Calculations on an ordered monolayer of the carboxylic acid C9H18O2 (R-COOH → RCOO* + H*, R = octyl, H* on a surface anion) on clean monoclinic ZrO2(001) (grafting density 2.48 molecules/nm², 2 per simulation cell) with rev-vdW-DF2 (remark: this kind of calculation missed its lab check; includes a rearrangement of the surface) yield a SAM thickness (uncoated surface's top atom to molecules' top atom, H atoms excluded) of 6.4 Å.